| Crystal | Space group | System | Theory | Result |
|---|---|---|---|---|
| PtGaSi | P4/nmm | - | r²SCAN+rVV10 | ΔHf -0.56 eV per atom |
| Nb2CuAl3(10-10) surface | P63/mmc | 4.4 Å film | PET-OMat-S (machine-learned potential) | surface formation energy 1.88 J m-2 |